| Compound | Symmetry | Case | observed | Theory | Result |
|---|---|---|---|---|---|
| L12 LaTl3 | Pm-3m | - | - | PBE | bulk modulus B0 44 GPa |
| Ta2NbN3 | P3m1 | - | - | r²SCAN | ΔEf -0.94 eV atom⁻¹ |
| ordered Cd0.5Zn0.5S | P3m1 | using the CdZnSe2 cell parameters | - | TPSS | conduction-band effective mass 0.14 m0 |
| Ta2O5 | C2/m | - | Ta2O5 (phase not stated): band gap = 4.2 eV (300 K) | HSE06@PBE | calculated band gap 3.91 eV |
| B20 CoSi | P213 | - | - | PET-OMAD-S (machine-learned potential) | lowest zone-center optical phonon frequency (negative if imaginary) 186.4 cm^-1 |
| GaAl2PAs2 | P3m1 | - | - | PBE | ΔEf -0.48 eV atom⁻¹ |
| ScRe2SiC | Cmcm | using the YRe2SiC cell parameters | - | PBE | density of electronic states g(E) within roughly 0.2 eV on either side of the Fermi level 0.477 states/eV per atom |
| pyrite-type SnO2 | Pa-3 | - | SnO2 (P42/mnm): band gap = 3.5 eV (n-type electrode) | HSE06 | calculated band gap 2.03 eV |
| Hf3Zn | Pmm2 | - | - | PBEsol | lattice constant a 3.031 Å; b lattice parameter 4.966 Å; c 5.225 Å; mass density 12.69 g/cm^3; avg. NN distance rNN 2.965 Å |
| In2GaAlO6 | R3 | at 10 GPa | - | PBE | lattice constant a 5.189 Å; c 13.39 Å; mass density 6.736 g/cm^3; avg. NN distance rNN 1.946 Å; shortest Ga nearest-neighbour distance 1.937 Å; longest Ga–neighbour distance in the first coordination sphere 2.068 Å |
| Co2CuIn | P3m1 | using the Co2CuAl cell parameters | - | LAK | net magnetic moment μ 0.90 μB per atom |
| BiPSeTe2 | R3m | - | - | PBE+D3(BJ) | modulus of rigidity (Hill average) 28.79 GPa; Hill Young's modulus EH 70.55 GPa; elastic tensor component C11 96.50 GPa; elastic tensor component C12 19.88 GPa; elastic tensor component C13 28.55 GPa; elastic tensor component C33 51.05 GPa |